DFT results

Crystal  Symmetry  Functional  Result
Li$_{3}$Ni$_{4}$O$_{8}$Sb  C2/m  r²SCAN+U  J$_{s}$ 0.31 T
Co$_{6}$La$_{12}$Sr  Im$\bar{3}$  r²SCAN  J$_{s}$ 0.015 T; spin polarization P at the Fermi energy -5 %
CaLa$_{2}$Rh  R$\bar{3}$m  r²SCAN  J$_{s}$ 0.036 T; spin polarization P at the Fermi energy 10 %
TiAg2Zn4  Cmmm  r²SCAN  J$_{s}$ 0.11 T; spin polarization P at the Fermi energy 13 %
Sr2MgCu2  Immm  r²SCAN  J$_{s}$ 0.026 T; spin polarization P at the Fermi energy 11 %
Ag$_{3}$CuF$_{7}$  Cm  r²SCAN  J$_{s}$ 0.24 T; spin polarization P at the Fermi energy -100 %
trirutile F$_{6}$FeLiNi  P4$_{2}$nm  r²SCAN+U  J$_{s}$ 0.36 T
CaCuF$_{6}$Sr  P$\bar{3}$1c  r²SCAN  J$_{s}$ 0.084 T